At the LDA level, ordered BeTe0.75Se0.25 (space group P-43m, cubic) (remark: doubtful: it includes the strain energy of another functional's geometry) shows a BeTe–BeSe mixing energy (F-43m endmembers as reference) of 24.09 meV atom⁻¹.
According to LDA, ordered BeTe0.25Se0.75 (space group P-43m, cubic) (remark: doubtful: it includes the strain energy of another functional's geometry) has a BeTe–BeSe mixing energy (F-43m endmembers as reference) of 26.02 meV atom⁻¹.